[r2SCAN+D3(BJ)] Hf1 Pd2 Pt1 (I4/mmm, tetragonal): volume = 15.8 Å³ per atom
[HSE06] Ir4 Sb4 Sc1 Ta2 Y1 (Pm, monoclinic): volume = 20.6 Å³ per atom